Computed values

* HfTiGe$_{2}$Si$_{2}$ (space group F222, No. 22): DFT-PBE N(E) within ~0.2 eV of E$_{F}$ 0.337 states/eV per atom
* MgZnS2 (space group R3m), (11-20) surface, 5.8 Å film: HSE06@PBE conduction band minimum below the vacuum level 2.9 eV
* BaAg2SnS4 (space group I222), (010) surface, 10.7 Å film: DFT-r2SCAN calculated energy band gap 1.6 eV [experiment: bulk BaAg2SnS4 (orthorhombic, I222): band gap 1.77 eV (single crystal)]
* InGaP$_{2}$N$_{4}$O$_{2}$ (space group P1, No. 1): SevenNet-l3i5 (machine-learned potential) G$_{VRH}$ 51.11 GPa, E$_{VRH}$ 132.1 GPa, maximum zone-centre vibrational frequency of the computational cell 1098 cm-1, mixing energy relative to GaPN$_{2}$O and InPN$_{2}$O in the Cm structure 5.690 meV/atom, polycrystalline Poisson's ratio ν (Hill average) 0.292, isotropic aggregate V$_{P}$ 6.341 km/s